r2SCANh predicts that YMoO3 (yttrium molybdenum oxide) (space group No. 62) has a calculated bandgap energy of 2.53 eV.

DFT (r2SCAN) gives ThRh3Zn2 (space group P-3m1) a density of 11.40 g/cm³, a formation energy ΔEcp relative to the most competing phases of 39 meV/atom, a cohesive energy of 4.86 eV per atom and a DOS at EF of 0.23 per eV per atom.